Simulation summary

| Crystal | System | Theory | Remark | Trap depth Ec − Et (0/−) [eV] | Trap level Et − Ev (0/−) [eV] |
|---|---|---|---|---|---|
| N occupying the oxygen site in a-InGaZnO₄ | at the oxygen site bound to gallium at 1.85 and 1.86 Å and to zinc at 2.11 Å before defect formation | DFT (r2SCAN) | a learned potential made the glass; not checked against measurements, and a related check on crystals missed; a single hole may be bound too weakly; one site in one model | 0.47 | 0.78 |